Calculated properties

clean (100) surface of TiN, P atom (in C4H10O3P; bonded to 3 O and C) of reacted BuPO3H2 (split into C4H10O3P (on Ti) and H (on Ti)), adsorbate coverage of 0.56 per nm²
functional: RPBE ΔSCF on r2SCAN+rVV10 geometries
remark: its lab check passed, but had no case like this; other products may be lower; the hole is probably overscreened in this small cell
P 2p3/2 BE (vs. EF, one-point calibration to experiment): 133.30 eV

(001)Si/HfO2 structure, added P atom (bonded to 1 O at 1.66 Å and 2 Si at 2.32 to 2.33 Å; 0.4 Å into the Si from the interface) at a Si dangling bond (backed by two Si and one O) with P in place of the Si (charge 0; 0.4 Å into the Si from the interface) in a stack
functional: PBEsol ΔSCF on HSE06 geometries
remark: atoms' shifts narrowly missed their lab check; one small model of the interface
P 2p3/2 BE (vs. Si VBM, calibrated to one measured peak): 130.08 eV